compound  space group  case  theory  remark  result
Ti-doped tetragonal HfO2 (P42/nmc) with 6.25% of the cation sites substituted  -  Hf30Ti2O64 SQS supercell, one configuration, matched to the polar phase's (111) plane at +3% biaxial strain, own lowest-energy orientation  r²SCAN+rVV10  this method missed its lab check; the tetragonal cell is distorted, and is tetragonal only on average  mean static dielectric constant at fixed strain 35.7; clamped static out-of-plane κ for a fourfold axis about 55° to the film normal 26.3; lowest eigenvalue of the clamped static dielectric tensor 18.5; median principal value of the static relative permittivity tensor, constant strain 32.8; largest principal static relative permittivity ε^S 55.7
amorphous SiO2 (densified)  -  reaction Si-O + H2O → Si-OH + H-O of one molecule with one Si-O bond, one typical bond, r = 1.63 Å, θ(Si–O–Si) = 131°, nearest neighbors of attacked Si: 4 O, of leaving O: 2 Si  rev-vdW-DF2 on r²SCAN+rVV10 geometries  barely checked against measurements; the glass is a bond-switching model; probably about 0.2 eV too low, to judge by coupled cluster on molecules; the attacked bond doesn't fully break  transition-state energy relative to the gas-phase molecule and pristine glass 1.65 eV
hydroxylated monoclinic HfO2(-111) with terminal and bridging OH densities of 2.3 and 2.3 nm⁻² respectively  -  band of the antisymmetric Mo-O stretch of O bonded to Hf and Mo (mixed with the bend of OH bonded to two Hf; 3 modes per cell) at the reacting site after the step O-H* + MoO2Cl2 → O-MoO2Cl* + HCl, simulation cell of 1.3 nm²  DFT-PBEsol  not checked against measurements; the product may have lower forms  IR intensity per cell with the field normal to the surface 47 km/mol
Si (Fd-3m) with Al on 3.12% of the Si sites (1.5×10²¹ cm⁻³)  -  periodic array of neutral dopants, at the undoped r2SCAN lattice, no spin-orbit coupling  TASK on r²SCAN geometries  not checked against measurements  valence band maximum minus Fermi energy for the pristine crystal with an equal number of holes in the rigid-band picture 0.445 eV; rigid-band DOS at E_F of the host at the same p-type carrier concentration 5.7e+21 per eV per cm³
single W adatom on the Au(111) surface  -  -  transition-state theory on PBEsol with r²SCAN+rVV10's prefactor  the same calculation in r2SCAN+rVV10 missed its lab check on barriers; the adatom is metastable, as it's lower once it enters or rearranges the surface; the prefactor is assumed, and may be tenfold off  site-exchange rate per path with a top-layer atom, 25 °C 6.3e+07 s⁻¹; site-exchange rate per path with a top-layer atom, 100 °C 5e+08 s⁻¹; site-exchange rate per path with a top-layer atom, 250 °C 5.2e+09 s⁻¹; site-exchange rate per path with a top-layer atom, 400 °C 1.9e+10 s⁻¹
clean (2×2)-reconstructed GaN(000-1) with gallium adatoms  -  reaction H2O(g) → OH* + H* (dissociative adsorption; OH goes to the Ga adatom and H to the N rest atom) at an adatom and the nearest rest atom (bare Ga and bare N), surface supercell of 1.05 nm²  r²SCAN+rVV10  this method missed its lab check on barriers; no saddle was found  E_act, measured from the start of the reaction coordinate 0.00 eV
isolated system of one neutral boron atom and one neutral germanium atom  -  lowest electronic state found, head-on collision, vs. center-of-mass energy  scalar-relativistic LDA  not checked against measurements  apsis of the collision at 1000 eV 0.338 Å; apsis of the collision at 3000 eV 0.2053 Å
bare Mo(110) slab  -  reaction MoO2Cl2 → MoO2Cl* + Cl* at a full inhibitor layer of HCOOH (bound by HCOOH → CHO2* + ½ H2; 7.2 per nm²), supercell area of 1.54 nm²  rev-vdW-DF2//r²SCAN+rVV10  not checked against measurements; the top may be a constrained point on the way into the layer  transition-state energy relative to the separated reactants 0.91 eV
solution-phase equilibrium CH2N5⁻ + [Fe(H2O)6]²⁺ ⇌ [Fe(CH2N5)(H2O)5]⁺ + H2O (solvent: water)  -  ligand, in any protonation state: 5-aminotetrazolate  r²SCAN-D4/SMD//B3LYP-D4 with 12 explicit outer waters  the same calculation in ωB97M-V/SMD missed its lab check; the method's mean absolute error on like measurements is 1.9 log units  binding constant expressed as log10 K at 25 °C 4.5
silicon carbide (SiC)  P63mc  single Shockley fault with Zhdanov notation (4,2) on (0001), polytype 6H, Zhdanov numbers along the outward normal of the Si face, biaxially compressed by 2% in-plane  HSE06 on r²SCAN geometries  not checked against measurements  fault energy per unit area 2.2 mJ/m²
CH2CHC* dissociation to CH2CC* + H* at the (211) surface of iridium  -  -  r²SCAN+rVV10//rev-vdW-DF2  the same calculation in rev-vdW-DF2 missed its lab check  forward activation barrier from the adsorbed reactant 0.38 eV
a-InGaZnO (In:Ga:Zn = 1:1:4)  -  O atom (bonded to 1 In and 3 Zn; 2.96 Å from the defect) at interstitial H (charge -1; as a hydroxyl; nearest metals Ga at 2.5 Å, In at 2.5 Å, In at 2.6 Å, In at 2.7 Å and Zn at 2.8 Å)  DFT-r2SCAN  not checked against measurements; a learned potential made the glass; it may ionize in a larger cell; metals trap two of the electrons, and in HSE06 such forms are almost never as stable as charge +1; includes a lasting rearrangement of the glass; without the cell's charged background, about 0.2 eV higher per unit of positive charge; with the core hole its sign may differ  O 1s XPS binding energy shift (initial-state approximation) referenced to the mean of all O sites in the defect-free film 0.22 eV; initial-state O 1s core-level binding energy shift relative to the same atom in the defect-free structure -0.02 eV
reaction MoF5Cl(g) + e⁻ → MoF4Cl⁺(g) + F(g) + 2e⁻  -  -  ωB97M-V//ωB97X-D3(BJ)  not checked against measurements  thermochemical threshold at 0 K 13.15 eV
SiH2Cl2 adsorbate on Mo3Si(110), Si-terminated  -  -  rev-vdW-DF2  some starts fell apart, so it may be short-lived  nearest surface Mo distance from adsorbate Si 2.59 Å; shortest bond between an Si atom of the adsorbate and an Si atom of the surface 2.73 Å; nearest surface Mo distance from adsorbate H 1.82 Å; intra-adsorbate Cl–Si bond length 2.11 Å; intra-adsorbate Si–H bond length 1.70 Å
vapor-phase conversion of MoO2I2 and CH3 into MoO2I and CH3I by an abstraction mechanism  -  -  transition-state theory with Eckart tunneling on ωB97M-V//ωB97X-D3(BJ)  not checked against measurements; part of the path wasn't followed, so the barrier may be higher  log10 rate constant (cm3 molecule-1 s-1, 100 °C, high-P limit) -16.2; log10 rate constant (cm3 molecule-1 s-1, 200 °C, high-P limit) -15.4; log10 rate constant (cm3 molecule-1 s-1, 300 °C, high-P limit) -14.9; log10 rate constant (cm3 molecule-1 s-1, 400 °C, high-P limit) -14.5
sodium and scandium co-doped zinc blende ZnO, 4.17 at.% Na and 4.17 at.% Sc on the cation sublattice  -  fully relaxed, single Zn44Na2Sc2O48 SQS  r²SCAN+rVV10  -  effective CN of O 3.9; mean bond length around O 1.971 Å
EtOH adsorbed on bare Ge(100), with buckled dimers (p(2×2))  -  undissociated, 0.78 molecules/nm²  HSE06-D3//r²SCAN+rVV10  the same calculation in r2SCAN+rVV10 missed its lab check  adsorbate binding energy E_b (more negative = stronger binding) -0.92 eV
the reaction Ru(C2H5)Cp(CO)2* + O* → Ru(C2H5)(CO)2* + cyclo[CH(O)CHCHCHCH]* on Ru(0001)  -  -  rev-vdW-DF2  this method missed its lab check; only an estimate, as no saddle converged  reaction barrier referenced to the separately adsorbed reactants 1.82 eV
H adatom on clean Al(111)  -  θ = 0.91 nm⁻²  vdW-DF2  -  minimum H-Al distance between adsorbate H and surface Al 1.81 Å
otherwise clean Si(001)-2×1  -  reaction SiH2* → Si* + H2(g) (elimination from an adsorbed fragment; the group's H leaves with one of its own H atoms) bridging neighbouring atoms of two dimers in one row (Si and Si), 2.36 nm² cell  r²SCAN+rVV10  the reference surface relaxed to a lower form  ZPVE correction to the activation barrier -0.12 eV; ΔZPE of reaction (to separated products) -0.15 eV
Ba,Nb-codoped polar orthorhombic ZrO2 (Pca2₁) with 3.12% Ba and 6.25% Nb on the cation sites  -  fully relaxed, single Zr29Nb2BaO64 SQS  DFT-r2SCAN  not checked against measurements  computed band gap E_g (counting any defect levels) 3.4 eV
SnO2 (P42/mnm) with a substitutional phosphorus concentration of 1.1×10²¹ cm⁻³ (4.17% of the tin positions)  -  without spin-orbit coupling, periodic arrangement of neutral dopant atoms, undoped bulk r2SCAN cell dimensions  HSE06 on r²SCAN geometries  not checked against measurements  free-electron count per dopant 1; computed intrinsic band gap of the host material 2.828 eV
a-Ga2O3 containing one excess H2O as molecular water or two hydroxyls  -  at a site beside a void where it rests at charge 0 as two hydroxyls, with O bonded to Ga at 1.92 Å, Ga at 1.94 Å, and O bonded to Ga at 1.88 Å, Ga at 1.95 Å, Fermi level at the conduction band minimum, against water vapour  DD-PBE0  a learned potential made the glass; not checked against measurements, and a related check on crystals missed; without dispersion; one site in one model  formation energy in charge state 0 -0.36 eV
hydrogen-occupied oxygen vacancy (one H) in a-In-Ga-Zn-O, metal atomic ratio In:Ga:Zn = 1:3:6  -  total charge +1, r(H–Zn)₁ = 1.64 Å, r(H–Zn)₂ = 1.75 Å, r(H···O) = 2.68 Å to the nearest O  DFT-r2SCAN  a learned potential made the glass; this method's wavenumbers just missed their lab check  maximum harmonic vibrational wavenumber of H 1477 cm^-1; Bader charge of the hydrogen atom -0.42 e
HCOOH adsorbed on Rh(111)  -  -  detailed balance with unit sticking on optB88-vdW//rev-vdW-DF2  the same calculation in rev-vdW-DF2 missed its lab check on binding energies; some starts fell apart, so it may be short-lived  log₁₀ of the desorption rate coefficient in s⁻¹ at 200 °C 8.6; log₁₀ of the desorption rate coefficient in s⁻¹ at 300 °C 9.9; log₁₀ of the desorption rate coefficient in s⁻¹ at 400 °C 10.8
a single Pt adatom at a close-packed step of Cu(100)  -  -  transition-state theory on r²SCAN+rVV10  this method missed its lab check on barriers  hopping rate per path along the step edge, at its foot, at 25 °C 5700 s⁻¹; hopping rate per path along the step edge, at its foot, at 100 °C 320000 s⁻¹; hopping rate per path along the step edge, at its foot, at 250 °C 3e+07 s⁻¹; hopping rate per path along the step edge, at its foot, at 400 °C 3.8e+08 s⁻¹
W on an outer site of N in free-standing monolayer WSi2N4  -  -  rev-vdW-DF2  not checked against measurements  formation energy when neutral (from bcc W and N2 gas) 8.74 eV
missing O atom near the interface of amorphous HfO2 with amorphous In3GaZn2O8  -  2.9 Å into the a-In3GaZn2O8 from interface 1  HISS  one site in one model; shallow levels aren't counted; includes a wider rearrangement of the stack; a lower structure may be missing  lowest-formation-energy charge state with the Fermi level at the valence band edge of amorphous In3GaZn2O8 2 e; most stable charge state when E_F lies at the CBM of a-In3GaZn2O8 0.00 e
Ce-doped rutile TiO2 (4 Ce replacing Ti in 8 formula units)  -  one quasi-random cell, stress-free, space group P1, the ideal rutile cell's axes a ≤ b, single domain at 0 K and fixed strain  DFT-PBEsol  the same calculation in r2SCAN+rVV10 missed its lab check; the rutile cell is partly reconstructed; the cell is polar, so this may be a frozen ferroelectric's response; undoped rutile TiO2 comes out much too soft  effective dielectric constant along the c axis over a ±1 MV/cm field range 40.5; P_ind (1 MV/cm, c axis, stiffer polarity) 3.46 μC cm⁻²; energy-storage density W at E = 1 MV/cm (E ∥ c, stiffer polarity) 1.72 J/cm³; polarization change ΔP from 0 to 1 MV/cm along the softer of the ±c directions 3.54 μC cm⁻²; dielectric energy storage density at 1 MV/cm along the more polarizable of the +c and −c directions 1.77 J/cm³
the C11b WSi2(110) / 4 atomic planes of bcc Ta(110) / C11b WSi2(110) junction  -  listed from the bottom up, matched at 3:7:3 surface cells, strained by up to 1.9%, each crystal's close-packed rows turned from the last one's by 6° then 6°  DFT-r2SCAN  an idealized interface  interlayer spacing (between the Ta and the upper WSi2) 2.32 Å; smallest nearest-neighbour Ta–Si separation between tantalum and the upper WSi2 crystal 2.63 Å; smallest nearest-neighbour Ta–W separation between tantalum and the upper WSi2 crystal 2.74 Å
dissociation step *SiClN(CH3)2 → *N(CH3)2 + *SiCl on the (100) facet of CoSi terminated by both Co and Si  -  -  harmonic transition-state theory on optB88-vdW//rev-vdW-DF2  the same calculation in rev-vdW-DF2 missed its lab check on barriers  log10 of the forward rate constant in s⁻¹ at 200 °C 5.1; log10 of the forward rate constant in s⁻¹ at 300 °C 6.5; log10 of the forward rate constant in s⁻¹ at 400 °C 7.6; base-10 logarithm of the per-site reverse rate constant in s⁻¹ at 300 °C and unit coverages 7.2
gas-phase reaction TaH3Cp2 → TaHCp2 + H2  -  -  r²SCAN-D4//PBE0-D3(BJ)  not checked against measurements  enthalpy of reaction at 298 K 127.3 kJ mol⁻¹